| Compound | Space group | System | Method | Remark | CBM effective mass [m_0] | measured |
|---|---|---|---|---|---|---|
| PbRuO3 | P21/m | - | rVV10 | doubtful | 3.20 | - |
| HgZn7S6Se2 | P3m1 | - | r2SCAN-L | - | 0.18 | - |
| zinc orthovanadate | C2/m | - | r2SCAN | - | 2.59 | - |
| Nb2Rh2TlSb | I-42d | - | r2SCAN | - | 0.32 | - |
| RaSnCl6 | R-3 | - | HSE06 | - | 0.56 | - |
| C6H4Br2O2S | Pc | (001)-plane biaxial strain: -2% | rVV10 | doubtful | 0.93 | - |
| MgZrTe2 | P63/mmc | under 2 GPa | r2SCAN | doubtful: two programs disagree under PBEsol | 0.62 | - |
| Bi3O4Br | P4/mmm | - | r2SCAN | - | 0.28 | - |
| Rb3K3Cd6AsP5 | P31m | - | r2SCAN | - | 0.07 | - |
| InGaS3 | Cmc21 | +1.2% biaxial strain in the (010) plane | rev-vdW-DF2 | - | 0.17 | - |
| Ga2Al3BN6 | R3 | - | SCAN+rVV10 | - | 0.28 | - |
| Na2Li2HfS2O2 | C2/m | - | SCAN | doubtful | 0.67 | - |
| CdSnO2 | Pmm2 | under 4 GPa | r2SCAN | - | 0.31 | - |
| Mg5BeNiS8 | Immm | - | r2SCAN | doubtful | 0.51 | - |
| C6H14P4O4Te2 | P-1 | (001)-plane biaxial strain: +2.4% | LDA | - | 0.98 | - |
| C4H6N2Se3 | P21/c | - | HSE06+D3 | doubtful: two programs disagree under rVV10 | 2.97 | - |
| y-yttrium disilicate | - | shear strain of +4.5% between the [001] and [010] directions | PBEsol | - | 0.47 | - |
| parawollastonite-type cadmium metasilicate | - | +2% uniaxial deformation along [010] | PBEsol | - | 0.37 | - |
| Pb5Ge3O8 | I4mm | - | TASK | - | 0.39 | - |
| C6H4Br2O2Se | Pc | under 1.5 GPa | rVV10 | doubtful | 0.90 | - |
| rock salt calcium oxide | Fm-3m | (110)-plane biaxial strain: -1.2% | rVV10 | doubtful | 0.57 | unstrained CaO (phase not stated): electron mass = 0.68 m_e (700 to 800 K, polaron, Hall mobility) |
| GaAl4P4As | R3m | shear strain of +2.4% between the [0001] and [11-20] directions | LDA | - | 0.33 | - |
| NaAgI6 | P-1 | (001)-plane biaxial strain: -0.75% | AM05 | doubtful: it relaxed to a cell whose proportions differ from the given one's by over 8% | 0.80 | - |
| W2MoS4Te2 | Cm | +2% uniaxial strain along [010], other dimensions held | r2SCAN+D3(BJ) | doubtful | 0.70 | - |
| C26H8Br2F14N2O4 | P-1 | - | HSE06+D3(BJ) | - | 3.30 | - |
| silicon tetrachloride | I-43m | under 1 GPa | LDA | - | 2.99 | - |
| SrLa2PbO6 | R-3 | - | r2SCAN | - | 0.65 | - |
| BaCdBiF | P4/nmm | - | r2SCAN | - | 0.18 | - |
| Bi2WO6 | Aea2 | -2% biaxial strain in the (100) plane | PBEsol | doubtful | 1.31 | - |
| C6H2Br2N2O | P212121 | under 1 GPa | OFR2 | - | 3.98 | - |
| MgMnTeO6 | P312 | under 4 GPa | r2SCAN | not the ground state | 1.04 | - |
| bismuth diselenide | C2/m | (001)-plane biaxial strain: +0.75% | rev-vdW-DF2 | doubtful | 0.20 | - |